DFT results

HSE12s predicts that the (100) surface of TiSiC2 (P-4m2) (11.1 Å film) has an EA of 3.75 eV.

DFT-HSE06 gives the (11-20) CuCaSb surface (P6_3/mmc, #194) (film thickness 6.6 Å) an EA of 3.42 eV.

DFT-PBEsol gives the (001) surface of Ca2FeN2 (C2/m) (16.9 Å film) (remark: not the ground state) an EA of 1.69 eV.

TASK predicts that the (11-20) InScS2 surface (R-3m, #166) (film thickness 7.4 Å) has an EA of 2.86 eV.

DFT-r2SCAN gives the (001) lanthanum diselenide surface (P2_1/c, #14) (film thickness 12.6 Å) an EA of 3.49 eV.

DFT-PBEsol gives the (110) RbCs2AsF6 surface (Fm-3m, #225) (film thickness 13.3 Å) an EA of 1.16 eV.

HISS gives the (110) ZnCd2SSe2 surface (Cmc2_1, #36) (film thickness 18.6 Å) an EA of 4.33 eV.

DFT (LDA) predicts that the (110) NbRbS3 surface (Cmc2_1, #36) (film thickness 12.2 Å) has an EA of 4.45 eV.

DFT-PBEsol predicts that the (11-20) ZnGdPO surface (R-3m, #166) (film thickness 3.9 Å) has an EA of 3.12 eV.

DFT-r2SCAN predicts that the (100) Ag2KSbSe4 surface (I-42m, #121) (film thickness 10.5 Å) has an EA of 4.17 eV.

HISS+SOC predicts that a (100) film of AgZn2GaS4 (about 11 Å thick ({110} on the underlying tetragonal axes), with O for the outermost S) has an EA of 4.15 eV.

vdW-DF-cx gives a 2D form of Ga2SeS an EA of 3.87 eV.

DFT-PBEsol predicts that a (100)-oriented film of NbRb2O3F (thickness ≈ 10 Å, Na substituted for the outermost Rb) has an EA of 3.77 eV.

DFT-PBEsol gives the (001) lanthanum diarsenide surface (P2_1/c, #14) (film thickness 10.2 Å) an EA of 3.32 eV.

DFT-PBEsol gives the (10-10) surface of InSbTe2 (R-3m) (7.7 Å film) an EA of 4.07 eV.

DFT-PBEsol gives the (11-20) TlKCl2 surface (R3m, #160) (film thickness 10.8 Å) an EA of 1.82 eV.

HSE06+D3 predicts that a 2D form of GaTeSiAs (P3m1, #156) (4 monolayers) (remark: doubtful) has an EA of 4.98 eV.

DFT-HSE06 predicts that the (001) surface of Rb2PdN2O4Cl2 (Cmce) (11.6 Å film) has an EA of 3.42 eV.

DFT-r2SCAN gives the (11-20) surface of CdZn2S2Te (P3m1) (6.1 Å film) an EA of 3.65 eV.

rSCAN gives a neutral Sn vacancy (next to 4 S and 2 Se) in a sheet of SnSSe (24-atom cell) an EA of 5.22 eV.

MS-PBEl gives the (010) surface of Ba3WO6 (C2/m) (12.1 Å film) an EA of 1.53 eV.

HISS predicts that Zn_Cd in a sheet of cadmium(II) iodide (1 of 16 replaced) has an EA of 3.51 eV.

DFT-HSE06 gives the (100) zinc diphosphide surface (Pna2_1, #33) (film thickness 18.4 Å) an EA of 3.24 eV.

DFT (LDA) predicts that a (010) film of GaAlN2 (about 8 Å thick, with In for the outermost Ga) has an EA of 2.63 eV.

DFT-HSE06 predicts that a 2D form of Mo2SSe2Te (remark: doubtful) has an EA of 3.48 eV.

BLYP gives the (100) Hg2CdSSe2 surface (Cmc2_1, #36) (film thickness 19.2 Å) an EA of 4.83 eV.

HSE12s+SOC gives the (010) Cd2SeTe surface (Pmc2_1, #26) (film thickness 7.7 Å) an EA of 3.99 eV.

DFT-HSE06 gives Al_Mn in a sheet of MnCaCl4 (1 of 6 replaced) an EA of 2.85 eV.

DFT (LDA) predicts that the (100) Hg2BeTe3 surface (Cmc2_1, #36) (film thickness 6.5 Å) has an EA of 4.20 eV.

r2SCAN+D3(BJ) predicts that the (11-20) SnCd2S2Se surface (P3m1, #156) (film thickness 4.0 Å) has an EA of 3.28 eV.

HSE12s gives the (11-20) rosiaite-type manganese antimonate surface (film thickness 10.4 Å) an EA of 5.59 eV.

DFT-HSE06 predicts that the (010) surface of Cu3O2F2 (P21/c) (12.0 Å film) has an EA of 4.02 eV.